DFT results

Compound, Space group, Case, Functional, Remark, Substitution energy [eV]
ZrTi2H4, Fd-3m, "Hf at the Ti position (Hf_Ti), 1 of 16 replaced", r2SCAN, -, 0.38
Ti6CSb, R-3, "Pb at the Sb position (Pb_Sb), 1 of 4 replaced", r2SCAN+SOC, doubtful: it includes the strain energy of another functional's geometry, 1.15
Mg3CdO4, Pmn2_1, "Ga at the Cd position (Ga_Cd), 1 of 4 replaced", HSE06, doubtful: it includes the strain energy of another functional's geometry, -0.38
Pt2AgS4, I4_1/amd, "Te at the S position (Te_S), 1 of 16 replaced", rev-vdW-DF2, doubtful: it includes the strain energy of another functional's geometry, 0.41
V6FeIr, Pm-3, "Mn at the Fe position (Mn_Fe), 1 of 4 replaced", r2SCAN+rVV10, -, -0.05
Pt3Al, I4/mcm, "Ga at the Al position (Ga_Al), 1 of 8 replaced", LDA, doubtful: it includes the strain energy of another functional's geometry, 1.04
Ru2PtCuAl2, P4/mmm, "Ag at the Pt position (Ag_Pt), 1 of 4 replaced", MACE-MPA-0 (machine-learned potential), -, 1.42
CaYIn6, P4/mmm, "Sr at the Y position (Sr_Y), 1 of 4 replaced", vdW-DF-cx, doubtful: it includes the strain energy of another functional's geometry, 0.37
SnHgS2, P3m1, "As at the S position (As_S) (site 1 of 2), 1 of 18 replaced", r2SCAN, -, 1.60
TiPdGe, P-62m, "Sb at the Pd position (Sb_Pd), 1 of 9 replaced", PET-OMat-S (machine-learned potential), -, 2.28
Pd5Al3, Pbam, "Cd at the Pd position (Cd_Pd) (next to 6 Al and 7 Pd), 1 of 20 replaced", r2SCAN+SOC, -, 1.76
Be2Ge2PAs3, C2, "Pb substituting for Ge, 1 in 8", BLYP, doubtful: it includes the strain energy of another functional's geometry, 0.89
MgHg3Se4, I-42m, "In substituting for Hg (site 1 of 2), 1 in 12", r2SCAN, -, -0.56
Rb2Cu2TiS4, P4_2/mcm, "Cd at the Cu position (Cd_Cu), 1 of 8 replaced", PBEsol, -, 1.28
VTe2H, R3m, "Ti at the vanadium position (Ti_V), 1 of 13 replaced", rVV10, doubtful, -0.78
NbPt9Ga2, P4/mmm, "Cd at the Ga position (Cd_Ga), 1 of 4 replaced", r2SCAN+SOC, doubtful: it includes the strain energy of another functional's geometry, 0.69